First-principles data

an As vacancy near the interface of Al2O3 on cation-terminated In0.5Ga0.5As(001), 2.0 Å into the In0.5Ga0.5As from interface 1, the upper cation-terminated (001) face of In0.5Ga0.5As against Al2O3, at a site bonded to 2 Ga + 2 In / hybrid DFT (HSE06) (remark: one site in one model; a metastable level; this method missed its lab check) / vertical transition level relative to the valence band maximum of In<sub>0.5</sub>Ga<sub>0.5</sub>As, q = +3 → +2: 0.82 eV / structural relaxation energy after vertical charging, q = +3 to q = +2: 0.61 eV / vertical transition level relative to the valence band maximum of In<sub>0.5</sub>Ga<sub>0.5</sub>As, q = +2 → +3: -0.31 eV / structural relaxation energy after vertical charging, q = +2 to q = +3: 0.52 eV / ΔQ (+3/+2): 8.8 amu^½ Å